DFT results

When the reaction Mo(cht)(CO)3 → Mo(cht)(CO)2* + CO* (Mo(cht)(CO)3 = tricarbonyl(cycloheptatriene)molybdenum) at a full inhibitor layer of acetylacetone (enol) (bound by Hacac → C5H7O2* + ½ H2; 3.4 per nm²) on bare TiN(100) (1.78 nm² cell, gas at 10 Pa) is calculated with transition-state theory on optB88-vdW//r2SCAN+rVV10 (remark: not checked against measurements; from a constrained structure, not a true saddle; with estimated vibrations), the decadic logarithm of the reaction probability per incident molecule at 250 °C is -42.7.